Simulation summary

DFT-r2SCAN gives the point defect N_O (site 3 of 3) in HfSn3O8 [#21] (4.17% N-doped) a total spin magnetic moment of the cell of 1 μB and a highest spin moment of any atom of 0.626 μB.
DFT-PBE predicts that the (010) surface of MnIrSi [Pnma] (3.9 Å film) has a mean nearest-neighbour distance of 2.445 Å, a z_max − z_min of the slab's atomic positions of 2.399 Å and a minimum interatomic distance of 2.372 Å.